* non-crystalline InGaZnO4, In atom (with a share of the trapped electrons; neighbours O at 2.13, 2.18, 2.22 and 2.23 Å; nearest metal Ga at 2.63 Å; 2.56 Å from the defect) at interstitial H (charge -1; as a hydroxyl; nearest metals Zn at 2.3 Å, Ga at 2.3 Å, In at 2.6 Å, Ga at 2.7 Å and Ga at 3.2 Å): HSE06 ΔSCF on r2SCAN geometries (remark: not checked against measurements; a learned potential made the glass; it may ionize in a larger cell; metals trap two of the electrons, and in HSE06 such forms are almost never as stable as charge +1; includes a lasting rearrangement of the glass; without the cell's charged background, about 0.2 eV higher per unit of positive charge) In 3d BE shift vs. mean In BE of the defect-free film -0.59 eV